Simulation summary

Task: estimate the BLYP result for ordered Hf2TiSi0.5Ge1.5 (Amm2).
Answer: density of states within about 0.2 eV of the Fermi energy 0.920 states/eV per atom

Q: What does mBEEF give for SrMgCoGa2 (P4/mmm) (FM)?
A: The net magnetization is 0.21 μB/atom.

Q: What does DFT (PBEsol) give for Ni4Cu3 (I4/mmm) ((001) biaxial strain, ε = -0.75%)?
A: The density of states within about 0.2 eV of the Fermi energy is 1.187 states/eV per atom, the spin polarization near the Fermi level is -64.26 %, the largest local spin magnetic moment μ_spin is 0.470 μB, the strain energy Es is 0.829 meV atom⁻¹ and the ⟨σ∥⟩ (tension positive) is -1.717 GPa.

Task: estimate the DFT (PBEsol) result for MoCuAl2 (P4/mmm).
Answer: R(589 nm) 48.21 %, RI at 589 nm 3.284, optical constant k at λ = 589 nm 2.648, RI at 193 nm 2.030 and optical constant k at λ = 193 nm 2.494